Compound & Symmetry & Case & Method & Density of states within about 0.4 eV of the Fermi level [states/eV per atom] & Energy relative to the unstrained cell [meV/atom] & Uniaxial stress, positive in tension [GPa] \\
\hline
Hf$_{2}$Ti$_{3}$VN$_{6}$ & Cm & +1% uniaxial strain along [001] & DFT (r2SCAN) & 0.389 & 1.340 & 4.257 \\